{"formula": "ScInTe3", "sg": "Cm", "xc": "SevenNet-l3i5+D3(BJ) (machine-learned potential)", "lowest Γ-point phonon frequency excluding acoustic modes (imaginary reported as negative) [cm^-1]": 27.15}
{"formula": "Ta3ZrC4", "sg": "P21/m", "xc": "MACE-MPA-0 (machine-learned potential)", "lowest Γ-point phonon frequency excluding acoustic modes (imaginary reported as negative) [cm^-1]": 97.71}
{"formula": "ordered Rb0.5K0.5LaTe2", "sg": "C2/m", "xc": "PBE", "lowest Γ-point phonon frequency excluding acoustic modes (imaginary reported as negative) [cm^-1]": 51.79}
{"formula": "InSc2Y2N5", "sg": "I4/mmm", "xc": "PET-MAD-S 1.6 (machine-learned potential)", "lowest Γ-point phonon frequency excluding acoustic modes (imaginary reported as negative) [cm^-1]": 105.1}
{"formula": "TaNbC2", "sg": "P-6m2", "xc": "SevenNet-0 (machine-learned potential)", "lowest Γ-point phonon frequency excluding acoustic modes (imaginary reported as negative) [cm^-1]": 98.19}
{"formula": "ordered Zr0.2Ti0.8N", "sg": "I4/m", "xc": "PET-OMat-S (machine-learned potential)", "lowest Γ-point phonon frequency excluding acoustic modes (imaginary reported as negative) [cm^-1]": 166.4}
{"formula": "Ni3In2Bi2", "sg": "C2/m", "xc": "MACE-MPA-0 (machine-learned potential)", "lowest Γ-point phonon frequency excluding acoustic modes (imaginary reported as negative) [cm^-1]": 53.52}
{"formula": "CdHgZn2S4", "sg": "Cm", "xc": "PBEsol", "lowest Γ-point phonon frequency excluding acoustic modes (imaginary reported as negative) [cm^-1]": 30.53}
{"formula": "CuIr", "sg": "P-6m2", "xc": "PBEsol", "lowest Γ-point phonon frequency excluding acoustic modes (imaginary reported as negative) [cm^-1]": 107.1}
{"formula": "CdAgLi2", "sg": "F-43m", "xc": "PET-OMAD-S (machine-learned potential)", "lowest Γ-point phonon frequency excluding acoustic modes (imaginary reported as negative) [cm^-1]": 122.8}
{"formula": "ordered Sc0.5In0.5N", "sg": "P3m1", "xc": "PBE", "lowest Γ-point phonon frequency excluding acoustic modes (imaginary reported as negative) [cm^-1]": 120.1}
{"formula": "Nb2CrCN2", "sg": "Immm", "xc": "SevenNet-l3i5 (machine-learned potential)", "lowest Γ-point phonon frequency excluding acoustic modes (imaginary reported as negative) [cm^-1]": 56.25}
{"formula": "Al5GaTi6", "sg": "C2/m", "xc": "PBEsol", "lowest Γ-point phonon frequency excluding acoustic modes (imaginary reported as negative) [cm^-1]": 99.00}
{"formula": "ordered Hf0.5Ti0.5Si2", "sg": "Amm2", "xc": "PET-OMAD-S (machine-learned potential)", "lowest Γ-point phonon frequency excluding acoustic modes (imaginary reported as negative) [cm^-1]": 152.8}
{"formula": "CoVSi", "sg": "F-43m", "xc": "PBE", "lowest Γ-point phonon frequency excluding acoustic modes (imaginary reported as negative) [cm^-1]": 296.5, "birefringence (ne − no)": 0.000}
{"formula": "CuNiSi", "sg": "F-43m", "xc": "revPBE", "lowest Γ-point phonon frequency excluding acoustic modes (imaginary reported as negative) [cm^-1]": 202.1}
{"formula": "Sn2GeSe6", "sg": "C2/m", "xc": "PBE+D3(BJ)", "lowest Γ-point phonon frequency excluding acoustic modes (imaginary reported as negative) [cm^-1]": 46.09}
{"formula": "CuNbZrLi", "sg": "Pmm2", "xc": "MACE-MPA-0 (machine-learned potential)", "lowest Γ-point phonon frequency excluding acoustic modes (imaginary reported as negative) [cm^-1]": 37.55}
{"formula": "ordered WS1.75Te0.25", "sg": "Cm", "xc": "PET-MAD-S 1.6+D3(BJ) (machine-learned potential)", "lowest Γ-point phonon frequency excluding acoustic modes (imaginary reported as negative) [cm^-1]": 118.3}
{"formula": "potassium yttrium tetrafluoride (KYF4)", "sg": "R-3m", "xc": "SevenNet-l3i5 (machine-learned potential)", "lowest Γ-point phonon frequency excluding acoustic modes (imaginary reported as negative) [cm^-1]": 87.23}
{"formula": "TiAsCl", "sg": "P3m1", "xc": "PBE+D3(BJ)", "lowest Γ-point phonon frequency excluding acoustic modes (imaginary reported as negative) [cm^-1]": 141.2}
{"formula": "Al3NiPt", "sg": "P3m1", "xc": "PBEsol", "lowest Γ-point phonon frequency excluding acoustic modes (imaginary reported as negative) [cm^-1]": 149.5}
{"formula": "W3Ge2Si4", "sg": "C2/m", "xc": "MACE-MPA-0 (machine-learned potential)", "lowest Γ-point phonon frequency excluding acoustic modes (imaginary reported as negative) [cm^-1]": 122.5}
{"formula": "NbLaN2Cl2", "sg": "R3m", "xc": "PET-OMat-S+D3(BJ) (machine-learned potential)", "lowest Γ-point phonon frequency excluding acoustic modes (imaginary reported as negative) [cm^-1]": 104.1}
{"formula": "silver gallium oxide (AgGaO2)", "sg": "P3m1", "xc": "MACE-MPA-0 (machine-learned potential)", "lowest Γ-point phonon frequency excluding acoustic modes (imaginary reported as negative) [cm^-1]": 13.58}
{"formula": "IrSbS", "sg": "Pmn21", "xc": "PET-OMAD-S (machine-learned potential)", "lowest Γ-point phonon frequency excluding acoustic modes (imaginary reported as negative) [cm^-1]": 93.55}
{"formula": "ordered BiSbSe0.5Te2.5", "sg": "C2/m", "xc": "PET-MAD-S 1.6+D3(BJ) (machine-learned potential)", "lowest Γ-point phonon frequency excluding acoustic modes (imaginary reported as negative) [cm^-1]": 37.47}
{"formula": "PdSeS", "sg": "P21/c", "xc": "PET-MAD-S 1.6 (machine-learned potential)", "remark": "doubtful: it relaxed to a cell whose proportions differ from the given one's by over 8%", "lowest Γ-point phonon frequency excluding acoustic modes (imaginary reported as negative) [cm^-1]": 19.63}
{"formula": "TiMoN", "sg": "I41md", "xc": "PBEsol", "lowest Γ-point phonon frequency excluding acoustic modes (imaginary reported as negative) [cm^-1]": 111.5}
{"formula": "ordered Sn0.5Si0.5C", "sg": "P3m1", "xc": "PBE", "lowest Γ-point phonon frequency excluding acoustic modes (imaginary reported as negative) [cm^-1]": 83.18, "⟨ε∞⟩": 8.408}
{"formula": "AlInO3", "sg": "Cc", "xc": "SevenNet-0 (machine-learned potential)", "lowest Γ-point phonon frequency excluding acoustic modes (imaginary reported as negative) [cm^-1]": 92.48}
{"formula": "ordered Si1.5Ge0.5C", "sg": "C2221", "xc": "PET-OMAD-S (machine-learned potential)", "lowest Γ-point phonon frequency excluding acoustic modes (imaginary reported as negative) [cm^-1]": 149.9}